G0W0 with spin-orbit coupling predicts that orthorhombic ordered Mg0.75Cd0.25Se (space group Pmn21) has a calculated VBM–CBM gap of 3.76 eV.